Calculated properties

- corundum (aluminum oxide), Hg incorporated on the Al sublattice (HgAl), charge +1, spin 1, about C3 symmetry, nucleus: Hg with 6 O at 2.06 to 2.17 Å, part of the defect and with the most spin: hybrid DFT (HSE06) (remark: the isotropic part lacks core polarization) smallest principal ¹⁹⁹Hg hyperfine interaction constant by absolute value -1526 MHz, intermediate-magnitude principal value of the ¹⁹⁹Hg hyperfine tensor -1526 MHz, largest principal ¹⁹⁹Hg hyperfine interaction constant by absolute value -1561 MHz